First-principles data

At the TM level, Ta3ZnN in Cmcm (at 6 gigapascals) shows a N(E) within ~0.2 eV of EF of 0.364 states/eV per atom. At the r2SCAN meta-GGA level, Sc4GaC2Pb in P-6m2 shows a N(E) within ~0.2 eV of EF of 0.203 states/eV per atom, a Hill shear modulus of 66.90 GPa, a Hill-averaged Young's modulus of 162.6 GPa, an elastic constant C11 of 201.5 GPa, an elastic constant C12 of 60.44 GPa and an elastic constant C13 of 32.22 GPa. According to DFT (PBEsol), HfNiGa in P-62m has a N(E) within ~0.2 eV of EF of 0.319 states/eV per atom. At the BLYP level, NbW4Co5 in P4/mmm shows a N(E) within ~0.2 eV of EF of 1.369 states/eV per atom. According to AM05, PtAg in Fd-3m (remark: doubtful) has a N(E) within ~0.2 eV of EF of 0.506 states/eV per atom. At the r2SCAN meta-GGA level, Ti3Si5Ge in C2 (uniaxial [100] strain of -0.75%) shows a N(E) within ~0.2 eV of EF of 0.388 states/eV per atom, a strain energy of 0.777 meV/atom and a uniaxial normal stress (compression negative) of -2.367 GPa. According to r2SCAN meta-GGA, PdAgSn in P4mm (at 4 GPa) has a N(E) within ~0.2 eV of EF of 0.279 states/eV per atom. At the optB88-vdW level, NbRu2Cu in P4/mmm shows a N(E) within ~0.2 eV of EF of 1.075 states/eV per atom and an average band velocity magnitude at EF of 3.141 10⁵ m/s.